Computed values

| Formula | Case | Functional | Remark | Hf 4f7/2 binding energy (referenced to the vacuum level of the adsorbate-free surface, calibrated to one measured line) [eV] |
|---|---|---|---|---|
| fluorinated m-HfO$_{2}$($\bar{1}$11) at a coverage of 18.3 F atoms nm⁻² | surface Hf atom (bonded to 3 O and 4 F, and to O of the adsorbate; 2.1 Å below the adsorbate-free surface's top heavy atom) beside intact adsorbed acetone, adsorbed at a surface density of 0.76 × 10¹⁴ per cm² | PBEsol ΔSCF on r²SCAN+rVV10 geometries | its lab check passed, but had no case like this; the surface is metastable, as it has a lower form; its calibration, in a metal, may not carry over; a bond of the surface opens; less sure for a transition metal in a compound | 24.23 |
| hydroxylated α-Al$_{2}$O$_{3}$(0001) (5.1 terminal OH/nm², 5.1 bridging OH/nm²) | Hf atom (bonded to 4 Cl, and to 2 O of the surface) of intact adsorbed HfCl4, adsorbed at a surface density of 0.73 × 10¹⁴ per cm² | r²SCAN ΔSCF on r²SCAN+rVV10 geometries | its lab check passed, but had no case like this; its calibration, in a metal, may not carry over; a bond of the surface opens; less sure for a transition metal in a compound | 23.62 |
| bare β-Si3N4(0001) | Hf atom (bonded to 3 N and C, and to 3 N of the surface) of intact adsorbed HfCp(NMe2)3, coverage 0.67 per nm² | r²SCAN ΔSCF on r²SCAN+rVV10 geometries | its lab check passed, but had no case like this; the surface is metastable, as it has a lower form; partly dissociated, with a bond stretched by over 18%; its calibration, in a metal, may not carry over; at best metastable, as a reacted form is lower; less sure, as electrons probably drifted into a level that the hole pulls down; less sure for a transition metal in a compound | 22.22 |
| hydroxylated monoclinic ZrO$_{2}$(001) surface (7.5 bridging OH/nm²) | Hf atom (in C7H12HfNO; bonded to O, N and 5 C, and to 3 O of the surface) of the adsorbed product of the step O-Hf(C5H5)(NMe2)2* + H2O → O-Hf(C5H5)(NMe2)(OH)* + HNMe2 (earlier: HfCp(NMe2)3 binds at O-H and loses NMe2 as HNMe2), adsorbed at a surface density of 0.93 × 10¹⁴ per cm² | HSE06 ΔSCF on r²SCAN+rVV10 geometries | its lab check passed, but had no case like this; its calibration, in a metal, may not carry over; the product may have lower forms; less sure for a transition metal in a compound | 21.43 |